Simulation summary

Crystal	System	Method	Bader charge on Fe for defect charge state q = +3 [e]	Bader charge on Fe for defect charge state q = +2 [e]	Bader charge on Fe for defect charge state q = +1 [e]	Bader charge on Fe for defect charge state q = 0 [e]
cubic ZnS	Fe at an interstitial site (Feᵢ)	r2SCAN meta-GGA	1.20	1.00	0.67	0.40